formula; symmetry; system; method; remark; result
α-quartz SiO2; -; Al_Si-Zr_Si, defect charge 0, C1 point symmetry; r²SCAN; -; "mean separation of the defect's aluminum atom from 3 neighbouring oxygen atoms 1.721 angstrom; total magnetic moment (spin contribution) 1 Bohr magnetons"
BN; F-43m; C_N-Mg_B, charge +1, spin 1/2, about C1 symmetry, nucleus: Mg with 3 N at 1.86 to 1.93 Å and 1 C at 1.92 Å, part of the defect, 1.93 Å from the atom with the most spin; HSE; "probably depends on the cell's size; the isotropic part lacks core polarization"; "A_iso(²⁵Mg) 11.0 MHz; ²⁵Mg axial hyperfine parameter b (A∥ = a + 2b) -2.26 MHz"
substitutional carbon (C_O) with additional hydrogen near the a-HfO2/a-InGa3Zn2O8 heterointerface; -; at a depth of 6.8 Å in amorphous InGa3Zn2O8 from interface 2; HSE; "one site in one model; includes a wider rearrangement of the stack; an unsure charge correction; not checked against measurements"; energy required to remove the H atom to a free neutral atom at fixed defect charge +3 3.86 eV
clean Si(001)-2×1; -; band of the scissor of AsH2 bonded to Si (one mode per cell) at the reacting site after the step AsH3(g) → AsH2* + H* (at the two atoms of one dimer (bare Si and bare Si)), 2.4 nm² cell; rev-vdW-DF2; "not checked against measurements; the product may have lower forms"; IR intensity per cell with the field normal to the surface 0.3 km/mol